Ba2TiSe4 [P21/m], neutral Ba vacancy (11-fold site), 28-atom cell, from the pure elements by GGA-PBEsol (remark: doubtful) → formation enthalpy 6.6 eV
Rh14CuAl [P4/mmm], neutral Rh vacancy (site 5 of 5), 32-atom cell, from the pure elements by HSE06 (remark: doubtful: it includes the strain energy of another functional's geometry) → formation enthalpy 2.2 eV
HfN [P63/mmc], neutral N monovacancy (VN), supercell size: 36 atoms, chemical potential limit: Hf-rich by PET-MAD-S 1.6 (machine-learned potential) → formation enthalpy -0.1 eV
TaMoCo4Pt2 [Amm2], neutral Pt-on-Ta antisite, 32-atom cell, from the pure elements by r²SCAN → formation enthalpy 1.6 eV
BiCu7O12 [Im-3], neutral O monovacancy (VO), relative to the pure elements, supercell of 40 atoms by r²SCAN → formation enthalpy 1.1 eV
Mg7Sb [P-6m2], neutral Mg-on-Sb antisite, 48-atom cell, Mg-rich by SevenNet-0 (machine-learned potential) → formation enthalpy 0.0 eV
Hf4ZrC5 [I4/mmm], neutral Hf interstitial, 50-atom cell, from the pure elements by r²SCAN → formation enthalpy 10.0 eV
Zr2S3 [R-3], neutral H interstitial defect (H_i), supercell size: 40 atoms, chemical potential limit: Zr-rich by r²SCAN → formation enthalpy 0.5 eV
Co4NbSc [F-43m], neutral Nb-on-Sc antisite (NbSc), relative to the pure elements, supercell of 24 atoms by LDA (remark: doubtful: it includes the strain energy of another functional's geometry) → formation enthalpy 0.8 eV
AlBN2 [P3m1], neutral N monovacancy (VN) (next to 1 B), relative to the pure elements, supercell of 36 atoms by GGA-PBEsol → formation enthalpy 4.6 eV
TiMoNi2Al4 [Pmm2], neutral Mo-on-Ti antisite, 32-atom cell, from the pure elements by r²SCAN → formation enthalpy 0.6 eV
ordered Sn0.25Ge0.75Te [R3m], neutral Ge-on-Sn antisite (GeSn), relative to the pure elements, supercell of 32 atoms by SevenNet-l3i5 (machine-learned potential) → formation enthalpy 0.3 eV
Hf3ZrN4 [R3m], neutral N vacancy (site 3 of 4), 32-atom cell, from the pure elements by rMS-RPBEl (remark: doubtful: it includes the strain energy of another functional's geometry) → formation enthalpy 3.3 eV
Y5TeSe5 [P-1], neutral Y monovacancy (VY) (site 2 of 3), relative to the pure elements, supercell of 33 atoms by r2SCAN+SOC (remark: doubtful: it includes the strain energy of another functional's geometry) → formation enthalpy 1.5 eV
HfMgO3 [R-3], neutral Hf self-interstitial (Hf_i), relative to the pure elements, supercell of 40 atoms by r2SCAN+D3(BJ) → formation enthalpy 6.6 eV
Al3In4As4Sb3 [R3m], neutral Al monovacancy (VAl) (next to 1 As and 3 Sb), relative to the pure elements, supercell of 42 atoms by r2SCAN+D3(BJ)-ATM (remark: doubtful: it includes the strain energy of another functional's geometry) → formation enthalpy 3.0 eV